Simulation summary

crystal; symmetry; system; theory; remark; result
W3S8O; Cmmm; at 4 GPa; AM05; -; density of states within about 0.4 eV of the Fermi level 0.538 states/eV per atom
BaKAuF₆; C2; -; HSE03; -; volume 20 Å³/atom
NaCaBN₂; I4̄m2; -; PET-OMAD-S (machine-learned potential); -; bulk modulus 55 GPa
PtCd₂; Cmcm; -; TM; -; calculated band gap 0.0 eV
Sc₅Ga₃N₈; R3̄m; in the Sc₅Al₃N₈ lattice; r2SCAN meta-GGA; -; calculated band gap 1.2 eV
Sc₄AlGa₃; Cm; -; r2SCAN meta-GGA; -; "density of states within about 0.4 eV of the Fermi level 0.806 states/eV per atom; highest zone-centre vibration of the computed cell 345.7 cm⁻¹"
SrAgSi₃; I4mm; +2.4% (110) biaxial strain; HSE06 hybrid DFT; -; volume 20 Å³/atom
PbGaAlSe₄; P4/nbm; -; r2SCAN meta-GGA; -; energy of formation -0.8 eV/atom
CdGaAlSTe₂Se; P1; -; DFT (PBEsol); -; bulk modulus 35 GPa
TiHfSb; I4mm; on the lattice of TiNbSb; vdW-DF3-opt2; -; "density of states within about 0.2 eV of the Fermi level 0.941 states/eV per atom; mean Fermi velocity 2.586 10⁵ m/s"
In₂Ga₃P₄Sb; Cm; -; DFT (PBEsol); -; calculated band gap 0.5 eV
Cu₂Al; I4/mmm; in the Au₂Al lattice; optB88-vdW; without LO-TO splitting; top optical phonon 142 cm-1
TlPS₂Se₂; C2; -; r2SCAN meta-GGA; without LO-TO splitting; top optical phonon 551 cm-1
Hf₂CSe; R3m; -; AM05; -; density of states within about 0.2 eV of the Fermi level 0.115 states/eV per atom
Si₄GeSn₃; Pmm2; +1.6% (010) biaxial strain; HSE06 hybrid DFT; without LO-TO splitting; top optical phonon 436 cm-1
WMo5N3; P3m1; -; HSE06 hybrid DFT; -; energy of formation -0.2 eV/atom
SrMgLa₂; Pmm2; in the CaMgLa₂ lattice; r2SCAN+SOC; -; "density of states within about 0.2 eV of the Fermi level 1.049 states/eV per atom; mean Fermi velocity 2.893 10⁵ m/s"
Mg3SnS4; P4/mmm; +3.6% shear strain between [100] and [001]; HSE06 hybrid DFT; without LO-TO splitting; top optical phonon 319 cm-1
CaMgSi; F-43m; -; r2SCAN meta-GGA; -; energy of formation -0.4 eV/atom
Sc₃Si; Pm3̄m; -; mBEEF; -; energy of formation -0.3 eV/atom
ScNb₂Si; P4/mmm; -; LDA (VWN); doubtful; mean Fermi velocity 2.933 10⁵ m/s
3R-niobium diselenide; -; uniaxial [112̄0] strain of -1%; r2SCAN meta-GGA; -; "density of states within about 0.2 eV of the Fermi level 0.904 states/eV per atom; mean Fermi velocity 2.381 10⁵ m/s"
NbAgCo3Ni; R3m; -; DFT (PBEsol); -; "density of states within about 0.2 eV of the Fermi level 1.068 states/eV per atom; spin polarisation near the Fermi level -43.89 %; largest spin moment on one atom 0.872 μB"
Zn₂SiGePAs₃; P1; -; MACE-MPA-0+D3(BJ) (machine-learned potential); -; volume 21 Å³/atom